First-principles data

tetragonal Ag₂FeGeS₄ (space group I-4) | HSE | calculated direct gap E_g^dir: 2.20 eV
tetragonal NpPS₄ (space group I4₁/acd) | HSE | calculated direct gap E_g^dir: 2.98 eV
rhombohedral AgF₆Pu (space group R-3) | HSE | calculated direct gap E_g^dir: 1.67 eV
BiAlO4 (space group Cmmm) | HSE | calculated direct gap E_g^dir: 1.46 eV | bandgap calculated with spin–orbit coupling (SOC): 1.52 eV | calculated lowest direct bandgap including spin-orbit interaction: 1.52 eV
orthorhombic Cl₄GdLa₃O₄ (space group Pmm2) | r²SCAN | calculated direct gap E_g^dir: 4.55 eV
Y4MnS7 (space group Cm) | r²SCAN | calculated direct gap E_g^dir: 1.26 eV
rhombohedral GaNb₄Te₈ (space group R3m) | HSE | calculated direct gap E_g^dir: 0.84 eV
KBiGeTe3 (space group P3m1) | HSE | calculated direct gap E_g^dir: 1.65 eV | bandgap calculated with spin–orbit coupling (SOC): 0.52 eV | calculated lowest direct bandgap including spin-orbit interaction: 0.85 eV
rhombohedral CuPZn (space group R3m) | HSE | calculated direct gap E_g^dir: 0.83 eV | bandgap calculated with spin–orbit coupling (SOC): 0.15 eV | calculated lowest direct bandgap including spin-orbit interaction: 0.82 eV
monoclinic C₁₀H₁₅NO₂S (space group P2₁) | HSE | calculated direct gap E_g^dir: 4.29 eV | bandgap calculated with spin–orbit coupling (SOC): 4.29 eV
half-Heusler RhSnTa | HSE | calculated direct gap E_g^dir: 2.09 eV | bandgap calculated with spin–orbit coupling (SOC): 1.45 eV | calculated lowest direct bandgap including spin-orbit interaction: 1.79 eV
BaSc2S4 (space group Pnma) | HSE | calculated direct gap E_g^dir: 2.26 eV | bandgap calculated with spin–orbit coupling (SOC): 2.24 eV
tetragonal BiFeO₃ (space group P4mm) | GW (G0W0@r2SCAN) | calculated direct gap E_g^dir: 2.44 eV | spectral weight of the quasiparticle peak at the VBM: 0.72 | Z_CBM: 0.79
monoclinic C₁₀H₁₁BrClNO₃ (space group P2₁) | HSE | calculated direct gap E_g^dir: 4.81 eV | bandgap calculated with spin–orbit coupling (SOC): 4.74 eV
monoclinic Bi₂CeRb₃Se₆ (space group C2/m) | HSE | calculated direct gap E_g^dir: 2.64 eV
orthorhombic O₃RhY (space group Cmcm) | HSE | calculated direct gap E_g^dir: 3.10 eV | bandgap calculated with spin–orbit coupling (SOC): 3.04 eV